CHNH* dissociation into CH* and NH* on Ru(0001)
functional: harmonic transition-state theory on optB88-vdW//rev-vdW-DF2
remark: the same calculation in rev-vdW-DF2 missed its lab check on barriers
log10(k_1/s⁻¹), forward step, T = 200 °C: 4.3
log10(k_1/s⁻¹), forward step, T = 300 °C: 5.8
log10(k_1/s⁻¹), forward step, T = 400 °C: 6.9
log10 of the reverse reaction rate per site in s⁻¹ at unit coverages and 300 °C: -3.2

the reaction Mo((CH3)3CN)2(N(CH3)2)* → Mo((CH3)3CN)(N(CH3)2)* + (CH3)3CN* on Mo(110)
functional: harmonic transition-state theory on rev-vdW-DF2
remark: this method missed its lab check on barriers; the saddle has no imaginary mode on a rigid slab
log10(k_1/s⁻¹), forward step, T = 200 °C: 8.3
log10(k_1/s⁻¹), forward step, T = 300 °C: 9.0
log10(k_1/s⁻¹), forward step, T = 400 °C: 9.6
log10 of the reverse reaction rate per site in s⁻¹ at unit coverages and 300 °C: -0.8